{"formula": "SnFBr", "sg": "C2/m", "xc": "vdW-DF", "atomic volume [Å^3/atom]": 25}
{"formula": "Mg2Cd2ZnTe5", "sg": "R3m", "case": "+3.38% shear strain between [0001] and [1-100]", "xc": "HSE12", "theoretical smallest valence-to-conduction band gap at the same k-point [eV]": 2.302}